- Ca2Pt3CuAl4 intermetallic [P-4m2], neutral Al antisite on the Pt site (Al_Pt) (4-fold site), 30-atom cell: r2SCAN+SOC average DOS within approximately ±0.4 eV of the Fermi level 0.439 states/eV per atom
- ordered Ba0.5Ca0.5N2 [C2]: hybrid DFT (HSE06) theoretical bandgap energy 0.0 eV